Simulation summary

DFT-LDA gives Na2Bi2O3Se in Imm2 (remark: doubtful: it includes the strain energy of another functional's geometry) a formation enthalpy of -1.23 eV/atom.